Computed values

S substituting for Ru at the metastable form of the coincidence interface of RuAl(110) with O-terminated α-quartz SiO2(0001), one solute atom per 1.26 nm², matched at 10:6 surface cells, rotated by 0°, SiO2 strained by 1.1% and -1%
functional: DFT (PBEsol)
remark: not checked against measurements; an idealized interface, with no sites tried inside the SiO2; the partner has distorted; the clean interface may be only metastable; a lower, rearranged form isn't counted; the interface was relaxed in a higher electronic state
E_seg,min (from a substitutional site in bulk RuAl, negative if bound): -4.08 eV

polar orthorhombic (Pca21) Hf0.5Zr0.5O2 with Ti on 6.25% of the cation sites, (001) film at +3% biaxial strain, one quasi-random Hf15Zr15Ti2O64 cell, single domain, axis 1 the long one and 3 along the polarization as counted from fluorite
functional: r²SCAN+rVV10
remark: not checked against measurements
piezoelectric charge constant d33,f of a clamped film, perpendicular to the film plane: -9.48 pm/V

amorphous InGaZnO4 of low density (4.75 g/cm³), O atom (neighbours In at 2.09 Å (which has 5 O), In at 2.14 Å (5 O), In at 2.22 Å (5 O), In at 2.32 Å (5 O); 2.66 Å from the defect) at an O vacancy (charge +2; the missing O was bonded to 3 In; nearest metals In at 2.3 Å, In at 2.5 Å, In at 2.7 Å, Ga at 3.2 Å and Ga at 3.6 Å)
functional: r2SCAN meta-GGA
remark: such values missed their lab check; a learned potential made the glass
C_Q(¹⁷O): -3.13 MHz
ηQ: 0.57

bare C54-TiSi2(001), reaction [CH3O]* + Hf(NMe2)4 → NMe2* + [CH3O]Hf(NMe2)3 (Hf(NMe2)4 = tetrakis(dimethylamido)hafnium) at a full inhibitor layer of trimethoxy(propyl)silane (bound by Si(nPr)(OMe)3 → SiC5H13O2* + CH3O*; 1.3 per nm²), 1.57 nm² cell, gas at 10 Pa
functional: transition-state theory on optB88-vdW//r²SCAN+rVV10
remark: not checked against measurements; a higher saddle may lie on the way; an unconfirmed saddle; the separated products may be too high; the slab has a lower form; with estimated vibrations
log10 of the site-normalised net rate (s⁻¹) at 150 °C, parallel reactions not considered: -9.8
log10 of the site-normalised net rate (s⁻¹) at 250 °C, parallel reactions not considered: -9.3
log10 of the site-normalised net rate (s⁻¹) at 350 °C, parallel reactions not considered: -8.9

neutral K atom interacting with a neutral La atom in vacuum, lowest electronic state found
functional: scalar-relativistic r²SCAN
energy of the next electron configuration found above the lowest at 2 Å separation: 0.14 eV
energy of the next electron configuration found above the lowest at 2.2 Å separation: 0.12 eV
energy of the next electron configuration found above the lowest at 2.4 Å separation: 0.07 eV
energy of the next electron configuration found above the lowest at 2.6 Å separation: 0.07 eV
energy of the next electron configuration found above the lowest at 2.8 Å separation: 0.11 eV
energy of the next electron configuration found above the lowest at 3 Å separation: 0.17 eV

one Ni atom on free-standing monolayer h-BN with a 21.8° tilt boundary of pentagons and heptagons, with N-N bonds, where it lands from above, in a periodic sheet of 96 atoms
functional: HSE06+rVV10 on r²SCAN+rVV10 geometries
remark: the cell has a second, opposite boundary
energy of the highest occupied state referenced to the atom-side vacuum level: -5.75 eV
lowest unoccupied molecular orbital (LUMO) energy with respect to the vacuum on the atom's side of the sheet: -2.23 eV

gas-phase reaction SnMeF3 → SnF3 + Me
functional: r²SCAN-D4//PBE0-D3(BJ)
enthalpy of bond dissociation at 298 K: 271.4 kJ/mol

gaseous RhOI⁻, quartet, anion of: iodooxorhodium
functional: ωB97M-V//ωB97X-D3(BJ)
remark: the doublet is spin-contaminated, so the true gap may differ much
electronic energy difference E(doublet) − E(quartet): 0.36 eV